DFT results

* CaMn2Sn2 (I4/mmm, no. 139): SCAN+rVV10 DOS near E_F (about ±0.2 eV) 0.354 states/eV per atom, maximum atom-resolved spin moment 3.938 μ_B